Computed values

At the HSE06 on r2SCAN geometries level, an In atom (with a share of the trapped electrons; neighbours O at 2.15, 2.22, 2.23 and 2.23 Å; nearest metal Ga at 2.71 Å; 5.23 Å from the defect) at an O vacancy holding one H (charge -1; as H on metal; the missing O was bonded to 2 Ga and 1 Zn; nearest metals Zn at 1.7 Å, Ga at 1.7 Å, Ga at 2.9 Å, Ga at 3.5 Å and In at 3.8 Å) in InGaZnO4 (amorphous, low density, 4.75 g/cm³) (remark: such values missed their lab check, which had only other elements; a learned potential made the glass; metals trap two of the electrons, and in HSE06 such forms are almost never as stable as charge +1; the sign means little, as η is near 1) shows an indium-115 quadrupolar coupling C_Q of 119 MHz and an asymmetry parameter of the nuclear quadrupole interaction of 0.91.